Cd2Mg2S3Te in P3m1, No. 156 was studied in HSEsol, where its calculated band gap equals 1.05 eV. Al2NP in P-6m2, No. 187 was studied in PBE+D3(BJ), where its calculated band gap equals 0.00 eV. A 2D sheet of WMoSe4 (-0.8% in-plane biaxial strain) was studied in optB86b-vdW, where its calculated band gap equals 1.51 eV. B2NP in Cmm2, No. 35 (at 6 gigapascals) was studied in r2SCAN meta-GGA, where its calculated band gap equals 0.00 eV. A sheet of GeBiInTe4 was studied in GLLB-SC, where its calculated band gap equals 0.86 eV. SnGe5Si2 in P3m1, No. 156 was studied in RPBE, where its calculated band gap equals 0.00 eV. Within SCAN, Nb4C2PS in P-6m2 is found to have a calculated band gap of 0.00 eV. Within HSE06@PBE, yttrium orthoaluminate (YAlO3) in I4/mcm, No. 140 (at 16 gigapascals) is found to have a calculated band gap of 5.56 eV.